DFT results

Within rVV10, a nanosheet of Sb2Te3 (space group No. 164) (1 layer thick) is found to have an ionization potential of 5.19 eV.
Within DFT-PBEsol, a slab cut parallel to the (0001) plane of Ca (approximately 13 Å thick, with Sr on the outermost Ca sites) is found to have an electronic DOS in a window of about ±0.2 eV centered on the Fermi energy of 1.516 states/eV per atom.